Computed values

[PBE0-D3(BJ)/SMD//B3LYP-D4] the aqueous cleavage of the Si-O bond of Si(OSiH3)2(SiH3)-OSiH3 (a cluster model of silicon's native oxide) by H3PO4, 3 further explicit waters, etchant at 1 mol/L, associative path (remark: this method missed its lab check): Gibbs energy of the reactant complex relative to the separated reactants (25 °C) = 28.9 kJ/mol, Gibbs energy of the first transition state relative to the separated reactants (Si-O forms, 25 °C) = 75.3 kJ/mol, Gibbs energy of the intermediate relative to the separated reactants (adduct, 25 °C) = 71.7 kJ/mol, Gibbs energy of the product complex relative to the separated reactants (25 °C) = 30.0 kJ/mol
[rev-vdW-DF2] Au_5 cluster on the clean InP(110) surface, putative global minimum, unreacted with the surface (remark: the same calculation in r2SCAN+rVV10 missed its lab check; may include a change of the surface itself; rests on an intact structure that is metastable against reacting with the surface; the flat form isn't level): binding energy per atom against isolated adatoms (positive if bound) = 0.52 eV, energy to detach one atom as an isolated adatom = 0.55 eV, energy per atom relative to the bulk metal = 0.48 eV, binding energy per atom against free atoms (positive if bound) = 2.89 eV, energy to split into adsorbed clusters of 3 and 2 atoms = 0.17 eV
[rev-vdW-DF2] Al(N(CH3)2)2Cl adsorbed on Al/Cu-terminated η2-CuAl(001) (axes b < c < a) (remark: this method missed its lab check): adsorption energy (negative if bound) = -3.23 eV, formation energy (against Al(s), CH4(g), NH3(g), HCl(g) and H2(g)) = -1.05 eV
[r2SCAN meta-GGA] TiSi2 (No. 70), Sb-for-Ti substitution, Δμ_i ≤ 0 and vacancy E_f ≥ 0 as the only bounds on the rich limits, no limits from other compounds (remark: not checked against measurements): solution energy (Ti-rich, Sb from bulk Sb) = 5.62 eV, solution energy (Si-rich, Sb from bulk Sb) = 4.03 eV
[r2SCAN+rVV10] Sb_2 on F-terminated TiN(111), F filling every site of the next N layer, most stable horizontal arrangement (remark: an idealized termination): shortest Sb-Sb distance within the cluster = 2.48 Å, shortest distance to a surface F atom = 3.47 Å, net Bader charge on the cluster = 0.06 e, net Hirshfeld spin moment on the cluster = 0.0 μB, adhesion energy against the free cluster frozen in this shape (positive if bound) = 0.28 eV
[HSE06 hybrid DFT] O at an interstitial site in amorphous Ga-Zn oxide (Ga:Zn = 5:1 at. ratio), mean across sites, E_F at CBM, reservoir ½O2 (remark: a learned potential made the glass; not checked against measurements, and a related check on crystals missed): formation energy (charge 0) = 1.18 eV, formation energy (charge -2) = -2.19 eV
[HSE06 on r2SCAN geometries] amorphous In-Ga-Zn oxide (In:Ga:Zn = 1:1:4), O atom (bonded to 1 Ga and 2 Zn; 1.59 Å from the defect) at interstitial H (charge -1; as a hydroxyl; nearest metals Zn at 2.3 Å, Zn at 2.5 Å, Zn at 2.5 Å, Zn at 2.6 Å and Ga at 2.9 Å) (remark: such values missed their lab check; a learned potential made the glass; it may ionize in a larger cell; metals trap two of the electrons, and in HSE06 such forms are almost never as stable as charge +1; includes a lasting rearrangement of the glass): quadrupole coupling C_Q of ¹⁷O = -4.40 MHz
[r2SCAN+rVV10] 2-atom Sn cluster on the β-Si3N4(10-10) surface with NH2 and NH groups at 4.5 and 4.5 per nm², respectively, energetically preferred 3D or upright adsorption geometry (remark: may include a change of the surface itself): shortest Sn-Sn distance within the cluster = 2.87 Å, shortest distance to a surface N atom = 2.37 Å, net Bader charge on the cluster = -0.08 e, net Hirshfeld spin moment on the cluster = 1.7 μB, adhesion energy against the free cluster frozen in this shape (positive if bound) = 1.08 eV